First-principles data

[ωB97X-D3(BJ)] gaseous LaCl3(PH3)⁺, doublet, cation of: trichloro(phosphine)lanthanum: center-to-ligand La-Cl separation = 2.589 Å, interatomic distance d(La-P) = 3.161 Å, min ∠Cl-La-Cl = 96 °, maximum Cl-La-Cl angle = 97 °, smallest ∠(Cl–La–P) = 59 °, ∠(Cl–La–P)_max = 60 °
[HSE06 (partly with r²SCAN force constants) + T-matrix and Boltzmann transport] C (Fd-3m), Ru on C's site, neutral (remark: the same calculation in r2SCAN missed its lab check; rough, as it's largely extrapolated to long waves; from a small supercell, whose images affect the defect strongly): phonon thermal conductivity at 300 K and a defect density of 1 × 10²¹ cm⁻³ = 145 W/mK
[DFT-r2SCAN] interstitial H in amorphous Ga-Zn oxide (Ga:Zn = 5:1), charge -1, with H bonded to Ga at 1.63 Å, Ga at 1.65 Å, and 2.38 Å from the nearest O (remark: a learned potential made the glass; this method's wavenumbers just missed their lab check): highest H vibrational frequency in the harmonic approximation = 2082 cm⁻¹, H Bader charge = -0.46 e
[ωB97M-V/C-PCM//B3LYP-D4] Si–O bond-breaking reaction of water with Si(OH)2F-OSi(OH)3 (a cluster mimicking SiO2) promoted by H2PO4⁻(aq), explicit solvation by 3 further H2O, 1 mol dm⁻³ etchant, by an associative mechanism (remark: this method missed its lab check): Gibbs free energy of the reactant complex relative to the separated reactants at 25 °C = -28.4 kJ/mol, ΔG_TS1 relative to the sum of the isolated reactants (Si–O bond making, T = 25 °C) = 18.6 kJ/mol, G_rel of the 1st intermediate (adduct, T = 25 °C, referenced to separated reactants) = 6.8 kJ/mol, Gibbs free energy change from the separated reactants to the second intermediate, an adduct, at 25 °C = 16.7 kJ/mol, relative Gibbs energy of the third transition state (hydrogen transfer, 25 °C, separated reactants = 0) = 40.4 kJ/mol, Gibbs energy of the third reaction intermediate (adduct) minus the summed Gibbs energies of the individual reactants at 25 °C = 30.1 kJ/mol
[DFT-r2SCAN] amorphous InGaZnO4 of low density (5.53 g/cm³), Ga atom (neighbours O at 1.83, 1.84 and 1.86 Å; nearest metal In at 2.94 Å; 1.67 Å from the defect) with the most spin in its sphere at an O vacancy (charge +1; the missing O was bonded to 2 In, 1 Ga and 1 Zn; nearest metals Ga at 1.7 Å, Zn at 2.0 Å, In at 2.5 Å, In at 2.9 Å and Ga at 3.2 Å) (remark: a learned potential made the glass; this form is never the stable one in HSE06): s-orbital spin population in the atom's PAW sphere = 0.071 electrons, p-orbital spin population in the atom's PAW sphere = 0.081 electrons, spin-up minus spin-down d occupation in the atom's PAW sphere = 0.014 electrons
[DFT-r2SCAN] one N atom replacing one O atom in amorphous In-Zn oxide (In:Zn atomic ratio 2:1), parent site O, CN = 4: Zn (1.98 Å), In (2.12, 2.12, 2.59 Å) (remark: a learned potential made the glass; not checked against measurements, and a related check on crystals missed; a single hole may be bound too weakly; one site in one model): (+/0) charge transition level below the CBM = 0.56 eV, (+/0) charge transition level above the VBM = 0.32 eV
[DFT-PBEsol] gold (Au) (Fm-3m, No. 225), Va_Au-Ru_Au complex, minimum-energy geometry along the jump path: m_loc (solute) = 0.0 μB, difference in total spin moment between the defective and perfect supercells, M(defect) − M(perfect) = 0.0 μB
[DFT-r2SCAN] amorphous In-Ga oxide (In:Ga = 1:5), O atom (neighbours Ga at 1.83 Å (which has 4 O), Ga at 1.90 Å (5 O), Ga at 1.94 Å (5 O); H at 2.26 Å; 2.26 Å from the defect) at interstitial H (charge 0; as H on metal; nearest metals Ga at 2.1 Å, Ga at 2.1 Å, Ga at 2.6 Å, Ga at 3.0 Å and Ga at 3.1 Å) (remark: a learned potential made the glass; this form is never the stable one in HSE06): ¹⁷O isotropic hyperfine coupling constant = -28.2 MHz, principal ¹⁷O hyperfine coupling constant of smallest magnitude = -14.0 MHz, ¹⁷O hyperfine tensor eigenvalue of second-largest magnitude = -14.6 MHz, largest-magnitude principal component of the oxygen-17 hyperfine interaction = -55.9 MHz
[PBE0-D3(BJ) on r²SCAN+rVV10 geometries] B- and P-doped silica glass with B:P:Si = 3:2:14 (simulated as Si28B6P4O75), reaction P=O + H2O → P(OH)-OH of one molecule with one P=O bond, min. found across such bonds (remark: barely checked against measurements; the glass is a bond-switching model; probably about 0.2 eV too low, to judge by coupled cluster on molecules; a higher saddle may lie on the way): saddle-point energy (isolated molecule + pristine glass taken as zero) = 0.48 eV
[r²SCAN+rVV10] Al0.75Sc0.25N (wurtzite), Ca content 2.08% and Si content 2.08% of cation sites, 0 GPa, Al34Sc12SiCaN48 quasirandom supercell, single configuration, one polar domain: electronic (clamped-ion) part of the piezoelectric coefficient e33 = -0.51 C/m², relaxed-ion minus clamped-ion piezoelectric constant e33 = 2.66 C/m², clamped-ion elastic stiffness C33 = 387 GPa
[ωB97X-D3(BJ)] an intermediate of the gas-phase silylation Ir(EtCp)(cod) + SiH4 → Ir(SiH3)(cod) + EtCpH, singlet, whose only reacting bonds are the old Ir-C and the new Ir-Si; EtCpH: 1-ethylcyclopentadiene, cod: 1,5-cyclooctadiene: interatomic distance R(Ir-C) for the bond cleaved during the reaction = 2.18 Å, MBO of the Ir–C bond that breaks in the reaction = 1.13, interatomic distance R(H-Si) for the bond cleaved during the reaction = 2.37 Å, MBO of the H–Si bond that breaks in the reaction = 0.12, r(Ir–Si) for the bond made in the reaction = 2.32 Å, Mayer bond order of the Ir–Si bond formed in the reaction = 1.01
[DFT-r2SCAN] polar orthorhombic (Pca21) Hf0.5Zr0.5O2 with Ti on 6.25% of the cation sites, (001)-oriented film at -2% epitaxial strain, biaxial, one Hf15Zr15Ti2O64 special quasirandom structure, uniform switching in which polar layers become spacers and vice versa (remark: the same calculation in r2SCAN+rVV10 missed its lab check; real films switch at far lower fields): ideal coercive field from the steepest point of the switching energy profile, forward = 15.4 MV/cm, intrinsic coercive field from the maximum slope of the switching path, backward = 15.6 MV/cm
[B2GP-PLYP-D3(BJ)//ωB97X-D3(BJ)] gas-phase dissociative ionization e⁻ + Al(nPr)Cl → AlCl⁺ + nPr + 2 e⁻ (remark: not checked against measurements): 0 K thermochemical threshold energy = 10.41 eV
[HSE06-D3(BJ)//r²SCAN+rVV10] GaAs(100)-(2×2), ending in As dimers with one H each, etch step *AsH + HCl(g) → Cl (on 2 Ga) + *AsH-H (HCl splitting its H-Cl bond), 1.28 nm² slab cell (remark: not checked against measurements): adsorption energy before reaction (negative if bound) = -0.38 eV, reaction energy from the separated reactants to the product = -0.57 eV
[rev-vdW-DF2 with HSE06 band edges] bixbyite indium oxide, Cu_i, chemical potentials referenced to the elemental phases (remark: a lower state may be missing; not checked against measurements): formation energy with the Fermi level at midgap = 1.15 eV, preferred defect charge q with the electron chemical potential at mid-gap = 2 e
[r²SCAN with semicore states] a-InGaZnO (In:Ga:Zn = 2:1:1), O atom (bonded to 2 In, 1 Ga and 1 Zn at 1.93 to 2.23 Å), non-defective cell, melt-quench realization 3 (remark: such values missed their lab check; a learned potential made the glass; the sign means little, as η is near 1): ¹⁷O quadrupolar coupling constant C_Q = -3.66 MHz
[DFT-HSE06] SrNi2As2 (I4/mmm), r2SCAN structure: v_F (Fermi-surface average) = 6.34 ×10⁵ m/s
[r²SCAN+rVV10//rev-vdW-DF2] the reaction AlH3Cl* → AlH2Cl* + H* on Cu(111) (remark: this method puts whole depositions too far uphill): ΔE of reaction with adsorbates at infinite separation = -0.11 eV
[HSE06-D3(BJ)//r²SCAN+rVV10] HfF4 in the amorphous phase, reaction Hf* + 4 F* + 3 H2(g) → Hf vacancy + HfH3F(g) + 3 HF(g) at a top Hf atom (originally bonded to 6 F), 1.39 nm² slab cell (remark: r2SCAN+rVV10 missed its lab check on which materials etch; one site of one small amorphous model): overall ΔE per removed atom = 9.11 eV
[rev-vdW-DF2] SiF* → F* + Si* step on silicon-terminated NiSi2(111) (remark: this method missed its lab check): E_a from the adsorbed reactant = 0.45 eV
[DFT-r2SCAN] CdTe (F-43m), in tension along [100], other stresses relaxed: true stress in tension at 30% strain = 10.7 GPa
[RPBE on r²SCAN geometries] NiSi (Pnma), Fe on Ni's site, rich limits set by the pure elements or spontaneous vacancies, ignoring other compounds (remark: not checked against measurements): Fe impurity formation energy in the Ni-rich limit, referenced to bulk Fe = 0.11 eV, Fe impurity formation energy in the Si-rich limit, referenced to bulk Fe = -0.82 eV
[HSE06 ΔSCF on r²SCAN+rVV10 geometries] bare InP(110), Cl atom (bonded to In of the surface) of reacted HCl (split into Cl (on In) and H (on P)), coverage 0.68 per nm² (remark: not checked against measurements; other products may be lower): Cl 2p3/2 XPS chemical shift referenced to the Cl atom bonded to H in the free HCl molecule = -5.07 eV
[DFT-HSE06] zinc blende SiGe, Ge_i, an ordered alloy, charge +1, spin 1/2, about Cs symmetry, nucleus: Si with 4 Ge at 2.42 to 2.44 Å, 2.84 Å from the atom with the most spin (remark: this charge is never the stable one; the isotropic part lacks core polarization): ²⁹Si a_iso = -59.6 MHz, axial component b of the ²⁹Si hyperfine tensor (A∥ = a + 2b) = 0.59 MHz
[rev-vdW-DF2] vacancy of N in free-standing monolayer h-BN (remark: not checked against measurements): E_f(q = 0), N2 gas reference = 7.68 eV, zero-charge formation energy in B-rich growth conditions = 5.13 eV, zero-charge formation energy in N-rich growth conditions = 7.68 eV
[r²SCAN on HSE06 geometries] β-Si3N4 (P63/m), Cr on Si's site, charge +1, spin 1/2, about Cs symmetry, nucleus: Si with 4 N at 1.72 to 1.76 Å, 3.11 Å from the atom with the most spin, mean of 2 alike: ∫(ρ↑ − ρ↓) dV over the atom's Voronoi cell = 0.003 electrons
[ωB97M-V//r²SCAN+rVV10] HfF4 (bulk) (C2/c), etch reaction HfF4(s) + 2 HNMe2(g) → HfF2(NMe2)2(g) + 2 HF(g) (remark: only r2SCAN+rVV10 has a lab check's verdict): overall ΔE per removed atom = 5.02 eV
[DFT-r2SCAN] monoclinic gallium oxide, P_Ga, most stable configuration of each charge state (remark: not checked against measurements): Ω_rel for q = +2 with E_F at the valence-band maximum = -2.5 Å³, relaxation volume (charge state +2, electron reservoir at the CBM) = 11.9 Å³, formation energy shift per percent of tensile biaxial (001) strain, q = +2, at E_F = E_V = 33 meV/%, strain sensitivity of the charged-state formation energy at the VBM, q = +2, uniaxial tensile stress along [100], signed per unit tensile strain = -12 meV/%
[PW6B95-D3(BJ)//ωB97X-D3(BJ)] NbI5 + HCOOH → Nb(HCOO)I4 + HI (gas-phase protonolysis) (remark: the same calculation in ωB97M-V missed its lab check on transition metals' reaction enthalpies): ΔH_r(T = 298 K) = -1.7 kJ/mol
[PBE0-D3(BJ)//ωB97X-D3(BJ)] gas-phase negative-ion formation process GaS + e⁻ → S + Ga⁻ (remark: not checked against measurements; an atom's spin-orbit lowering may be too small): 0 K thermochemical threshold energy = 3.28 eV
[DFT-PBEsol] perovskite CaTiO3, (110) film clamped to the lattice of SrRuO3, space group Pna21, pseudocubic axes a ≤ b (remark: the same calculation in r2SCAN+rVV10 missed its lab check; the cell is polar, so this may be a frozen ferroelectric's response; r2SCAN+rVV10 missed a lab check of how strain shifts anatase's soft mode): soft phonon frequency for polarization along a = 107 cm⁻¹, soft-mode wavenumber along b = 107 cm⁻¹, frequency of the c-polarised soft phonon = 94 cm⁻¹, proportion of the ionic dielectric response along a arising from the soft phonon = 0.43, soft-mode fraction of the ionic dielectric constant along b = 0.43, fraction of the c-axis ionic permittivity due to the soft mode = 0.18
[r²SCAN + transition-state theory with r²SCAN vibrations] ruthenium aluminide (RuAl) (Pm-3m, No. 221), Ru_i (remark: this method missed its lab check on diffusion in compounds; the barrier is too low for transition-state theory; uses lower magnetic states in which it wasn't relaxed): lg D of the migrating defect, D in cm² s⁻¹, 300 °C = -3.9